DFT results

According to r2SCAN molecular dynamics, the recoil ejection of MgCl from the surface of initially bare MgO(100), then modified (O replaced by 2 Cl: 0.7 per nm²) (kick along the outward normal to the group MgCl as a whole with ligands that it shared with its neighbours, which has 4 Mg-O and 3 Cl-Mg bonds to the surface and whose Mg lies 2.45 Å below the highest atom, 1.41 nm² cell at 0 K) (remark: not checked against measurements) has an estimated residual outward kinetic energy of MgCl after escape, for a recoil energy of 15.18 eV of 0.19 eV.